Calculated properties

diamond-cubic Ge (Fd-3m), Cu on Ge's site, at the measured lattice, charge -1, spin 1, about C3v symmetry, nucleus: Ge with 4 Ge at 2.45 to 2.46 Å, 8.0 Å from the atom with the most spin, mean of 6 alike by DD-PBE0 on HSE06 geometries (remark: the ground state is unsure; probably depends on the cell's size; sensitive to the k-mesh; the isotropic part lacks core polarization) -> isotropic ⁷³Ge hyperfine coupling a -0.49 MHz, axial ⁷³Ge hyperfine coupling b (A∥ = a + 2b) -0.54 MHz
zinc-blende Si₀.₅Ge₀.₅, point defect Fe_Si, an ordered alloy, charge -1, spin 5/2, about Td symmetry, nucleus: Ge with 4 Si at 2.39 to 2.40 Å, 6.06 Å from the atom with the most spin, mean of 12 alike by PBEsol on HSE06 geometries (remark: the ground state is unsure; the isotropic part lacks core polarization) -> isotropic ⁷³Ge hyperfine coupling a -1.48 MHz, axial ⁷³Ge hyperfine coupling b (A∥ = a + 2b) -0.25 MHz